First-principles data

| compound | case | functional | remark | rate coefficient for ionization by electron impact (Maxwell–Boltzmann distribution, k_BT_e = 2 eV) [m³/s] | rate coefficient for ionization by electron impact (Maxwell–Boltzmann distribution, k_BT_e = 3 eV) [m³/s] | rate coefficient for ionization by electron impact (Maxwell–Boltzmann distribution, k_BT_e = 5 eV) [m³/s] | rate coefficient for ionization by electron impact (Maxwell–Boltzmann distribution, k_BT_e = 10 eV) [m³/s] |
|---|---|---|---|---|---|---|---|
| gaseous OsCl4 | name: osmium tetrachloride | binary-encounter-Bethe (BEB) theory on G0W0 levels//ωB97X-D3(BJ) | not checked against measurements; a ground state's spin is unsure | 3.7e-16 | 3.5e-15 | 2.5e-14 | 1.3e-13 |
| gaseous AlMe2(Me-amd) | name: (N,N'-dimethylacetamidinato)dimethylaluminium | binary-encounter-Bethe (BEB) theory on G0W0 levels//ωB97X-D3(BJ) | not checked against measurements | 7.9e-16 | 5.8e-15 | 3.6e-14 | 1.8e-13 |
| gaseous Ta(NtBu)H | name: (tert-butylimido)hydridotantalum | binary-encounter-Bethe (BEB) theory on G0W0 levels//ωB97X-D3(BJ) | not checked against measurements; a ground state's spin is unsure; spin-contaminated; lacks the spin-orbit correction | 1.6e-15 | 8.6e-15 | 4.1e-14 | 1.7e-13 |
| gaseous AlF3(py) | name: trifluoro(pyridine)aluminium | binary-encounter-Bethe (BEB) theory on G0W0 levels//ωB97X-D3(BJ) | not checked against measurements | 1.5e-16 | 1.7e-15 | 1.5e-14 | 9.5e-14 |
| gaseous ClO3 | name: chlorine trioxide | binary-encounter-Bethe (BEB) theory on G0W0 levels//ωB97X-D3(BJ) | not checked against measurements | 3.9e-17 | 5e-16 | 4.7e-15 | 3.3e-14 |
| gaseous BEt2Cl | name: chlorodiethylborane | binary-encounter-Bethe (BEB) theory on G0W0 levels//ωB97X-D3(BJ) | not checked against measurements | 2.7e-16 | 2.7e-15 | 2.1e-14 | 1.2e-13 |
| gaseous ScH(NEtMe)2 | name: bis(ethylmethylamido)hydridoscandium | binary-encounter-Bethe (BEB) theory on Hartree-Fock orbitals with an ωB97M-V threshold | not checked against measurements | 8.9e-16 | 6e-15 | 3.5e-14 | 1.7e-13 |
| gaseous MoF2Cl2 | name: dichlorodifluoromolybdenum | binary-encounter-Bethe (BEB) theory on G0W0 levels//ωB97X-D3(BJ) | not checked against measurements | 2.1e-16 | 2e-15 | 1.5e-14 | 8.3e-14 |